Computed values

RPBE predicts that regular Hf–O bond near the interface between amorphous SiO2 and amorphous HfO2 on top of it (2.1 Å into the amorphous HfO2 from interface 1, total charge 0, reaction: among the atoms of Hf-O + NH3, a step that breaks Hf-O, Hf-O, Hf-O, Hf-O, Hf-O, Hf-O, Hf-O and N-H and forms Hf-O, Hf-N, Hf-O and O-H) (remark: one path at one site in one model; a more direct path may be much lower; an end point may not be fully relaxed; more than one step, with one saddle converged; not checked against measurements) has an energy of the transition state with respect to the neutral site plus free NH3 of 3.24 eV.
RPBE gives a regular Si-Si bond near the interface of SiO2 on Si0.75Ge0.25(001) strained to Si (1.6 Å into the Si0.75Ge0.25 from interface 1, total charge 0, reaction: Si-Si + NH3 → Si-NH2 + H-Si) (remark: one path at one site in one model; not checked against measurements) an energy of the transition state with respect to the neutral site plus free NH3 of 3.45 eV and a relative energy of the final state (zero: separated neutral site and NH3 gas molecule) of 1.93 eV.
HISS gives regular In–O bond near the interface between amorphous InGaZnO4 and amorphous Al2O3 on top of it (2.0 Å into the amorphous InGaZnO4 from interface 1, total charge 0, reaction: In-O + NH3 → In-NH2 + H-O) (remark: one path at one site in one model; the bonds that change differ from those named; an end point may not be fully relaxed; more than one step, with one saddle converged; not checked against measurements) an energy of the transition state with respect to the neutral site plus free NH3 of 1.13 eV.
HSE06 gives regular Zn–O bond near the interface between amorphous InGaZnO4 and amorphous SiO2 on top of it (0.6 Å into the amorphous SiO2 from interface 1, total charge 0, reaction: among the atoms of Zn-O + NH3, a step that breaks In-O, In-O, Zn-O, Zn-O, Zn-O, Si-N and N-H and forms In-O, Zn-N, Zn-O, Zn-N and O-H) (remark: one path at one site in one model; a more direct path may be much lower; may include a change elsewhere in the stack; not checked against measurements) an energy of the transition state with respect to the neutral site plus free NH3 of 3.73 eV.
HSE06 predicts that oxygen vacancy near the interface of silicon (001) with Si4O5N2 (0.3 Å into the amorphous Si4O5N2 from interface 1, total charge 0, reaction: Si-Si + NH3 → Si-NH2 + H-Si) (remark: one path at one site in one model; an end point may not be fully relaxed; more than one step, with one saddle converged; not checked against measurements) has an energy of the transition state with respect to the neutral site plus free NH3 of 2.09 eV.
HSE06 gives regular Ga–O bond near the interface between amorphous InGa3Zn2O8 and amorphous HfO2 on top of it (2.2 Å into the amorphous InGa3Zn2O8 from interface 1, total charge 0, reaction: Ga-O + NH3 → Ga-NH2 + H-O) (remark: one path at one site in one model; an end point may not be fully relaxed; more than one step, with one saddle converged; not checked against measurements) an energy of the transition state with respect to the neutral site plus free NH3 of 1.67 eV.